Computed values

[PBEsol] tetragonal TiCa2SiO6 [#123], uniaxially strained by +0.5% along [110]: total energy per atom referenced to zero strain = 0.213 meV atom⁻¹, applied uniaxial stress (σ > 0 for tension) = 1.634 GPa
[rigid-ion Morse (force field)] cubic TiZrBa2O6 [#225], -0.8% (110) biaxial strain: total energy per atom referenced to zero strain = 1.841 meV atom⁻¹, ⟨σ∥⟩ (tension positive) = -2.721 GPa
[PET-OMat-S (machine-learned potential)] tetragonal CrZr2B2 [#127], +1% (001) biaxial strain (remark: not the ground state): total energy per atom referenced to zero strain = 2.716 meV atom⁻¹, ⟨σ∥⟩ (tension positive) = 3.247 GPa
[PET-OMAD-S (machine-learned potential)] trigonal Zn5MgO6 [#156], -1.5% (10-10) biaxial strain: total energy per atom referenced to zero strain = 2.910 meV atom⁻¹, ⟨σ∥⟩ (tension positive) = -2.604 GPa